{"formula": "4H-silicon carbide", "case": "F dopant on a C site (FC), polytype 4H, h site of the C sublattice, charge q = +1, relaxed geometry with off-site F", "xc": "HSE", "remark": "from a small supercell, whose images affect the defect strongly", "F···Si contact distance for the 3rd to 4th closest of the Si atoms adjacent to F or to its site before relaxation [Å]": 2.50, "radial force constant for the 3rd to 4th shortest F–Si contacts (counting Si atoms neighbouring F or its unrelaxed site) [eV/Å²]": 2.1}
{"formula": "diamond cubic silicon", "case": "substitutional F impurity (FSi), defect charge +1, F relaxes away from the ideal site", "xc": "GGA-PBEsol", "remark": "from a small supercell, whose images affect the defect strongly", "d(F–Si) for the nearest Si atom among the neighbours of F and of its original site [Å]": 1.68, "F–Si distance for the 2nd to 4th nearest Si atoms among the neighbors of F and of its initial site [Å]": 2.84}